Simulation summary

| Crystal | System | Functional | Remark | Result |
|---|---|---|---|---|
| elementary step SiI3* + * → SiI2* + I* on NbSi2(10-12) with Si termination | - | r2SCAN+rVV10//rev-vdW-DF2 | the same calculation in rev-vdW-DF2 missed its lab check | activation barrier from the adsorbed reactant 0.06 eV |
| clean (110) surface of tungsten | reaction [C2H5O]* + MoCl5 → Cl* + [C2H5O]MoCl4 at a full inhibitor layer of ethanol (bound by EtOH → C2H5O* + ½ H2; 6.7 per nm²), 1.48 nm² cell, gas at 10 Pa | transition-state theory on rev-vdW-DF2//r2SCAN+rVV10 | not checked against measurements; a lower path may exist; each molecule is taken to wait as the bound ion; from a constrained structure, not a true saddle; with estimated vibrations | log10 of the reaction probability per collision (400 °C) -7.0 |
| RuAl(110) (clean surface) | S atom (bonded to C, and to Ru and Al of the surface) of intact adsorbed COS, coverage 1.00 per nm² | PBEsol ΔSCF on r2SCAN+rVV10 geometries | its lab check passed, but had no case like this; at best metastable, as a reacted form is lower | core-level S 2p3/2 binding energy (from the Fermi level, calibrated to one measured line) 161.83 eV |
| nitrogen incorporated in place of oxygen in an amorphous In-Zn-O network (In-to-Zn ratio of 1 to 5) | at an O site originally bonded to Zn at 1.96 Å, Zn at 1.98 Å, Zn at 2.00 Å, In at 2.23 Å | HSE06 (relaxed in HSE06) | a learned potential made the glass; not checked against measurements, and a related check on crystals missed; the RPA puts such levels lower in energy; one site in one model | transition level below conduction band (+1/-1) 0.76 eV |